Within r2SCAN+rVV10, the reaction SiH2CH3* → SiH(CH3)* + H* (decomposition of an adsorbed fragment; the group's H moves to a surface Ge atom that is three or more bonds from its site, and its Si atom bonds to a surface Ge atom that is two bonds from its site) at the two atoms of one dimer (Ge-SiH2CH3 and Ge-H) on Ge-terminated Si(001)-(2×1), clean apart from the reaction site, with Ge as the top atomic layer (A = 2.36 nm² per surface cell) (remark: the saddle may be that of another motion) is found to have a ZPE contribution to the activation energy of -0.06 eV.
The reaction O-Ru(EtCp)* + H2O → O-Ru(OH)* + EtCpH (co-reactant's ligand exchange; following O-H* + Ru(EtCp)(dmpd) → O-Ru(EtCp)* + Hdmpd; the grafted Ru is bonded to one O and one OH of the surface; dmpd = 2,4-dimethylpentadienyl) on α-cristobalite SiO$_2$(101) with single silanols (one OH per surface Si) at 4.9 per nm² (A = 1.63 nm² per surface cell) was studied in r2SCAN+rVV10, where its ZPE correction to the activation barrier, relative to the adsorbed state equals -0.20 eV, its ZPE correction to the apparent activation barrier, measured from the separated reactants equals -0.08 eV, its ΔZPE_ads before reaction equals 0.13 eV and its ΔE$_{ZPE}$ of the overall reaction, from separated reactants to separated products equals 0.06 eV.
The etch step (*Si)(*SiH)2SiF + HF(g) → (*Si)(*SiH)SiF2 + *SiH2 (HF breaking the Si-Si chain bond) on H/Si(110) at a coverage of one H on every top-layer Si atom (simulation cell of 1.25 nm²) was studied in r2SCAN+rVV10, where its zero-point energy correction to the barrier relative to the adsorbed reactant equals -0.14 eV, its change in zero-point energy from the separated reactants to the transition state equals -0.07 eV, its ZPE correction to E$_{ads}$ (before reaction) equals 0.06 eV and its ΔE$_{ZPE}$ for forming the product from the separated reactants equals 0.04 eV.